Simulation summary

1. TeSe3O in P1, triclinic: r2SCAN+rVV10 volume 26 Å³/atom